First-principles data

r2SCAN gives the (10-12) surface of Sc2Ru3Si (space group P63/mmc) a work function Φ of 3.60 eV.
r2SCAN gives a (2 0 1)-oriented ZnMn4FeN6 surface (space group #12) a work function Φ of 4.08 eV.
r2SCAN+rVV10 predicts that the (10-11) surface of NbMo2Tc3 (space group P-3m1) has a work function Φ of 4.31 eV.
r2SCAN+D4 gives a (0 0 1)-oriented Ti2Te surface (space group #129) a work function Φ of 4.16 eV.
r2SCAN predicts that a (2 1 1)-oriented Li3Pt4Al surface (space group #229) has a work function Φ of 4.03 eV.
r2SCAN+rVV10 gives a (0 2 3)-oriented LaSc2Te4 surface (space group #63) a work function Φ of 4.06 eV.
r2SCAN predicts that the (110) surface of Zr2N (space group P42/mnm) has a work function Φ of 3.32 eV.
r2SCAN gives a (0 0 1)-oriented Ca2LaTi3N6 surface (space group #59) a work function Φ of 2.42 eV.
r2SCAN predicts that a (01-12)-oriented Hf3O surface (space group #167) has a work function Φ of 3.75 eV.
r2SCAN gives a (1 0 1)-oriented TaCuSi surface (space group #62) a work function Φ of 4.88 eV.
r2SCAN predicts that the (60-1) surface of V3W6Mo2 (space group C2/m) has a work function Φ of 4.58 eV.
r2SCAN gives the (110) surface of L10 PdZn (space group P4/mmm) a work function Φ of 4.40 eV.
r2SCAN predicts that a (1 0 0)-oriented Sc4Ge2O4Te surface (space group #15) has a work function Φ of 5.76 eV.
r2SCAN predicts that the (22-43) surface of NbGe2 (space group P6222) has a work function Φ of 4.38 eV.
r2SCAN+rVV10 predicts that the (10-10) surface of In2Te (space group P-3m1) has a work function Φ of 3.88 eV.
r2SCAN predicts that a (10-17)-oriented BaLa2Si2S2 surface (space group #166) has a work function Φ of 2.51 eV.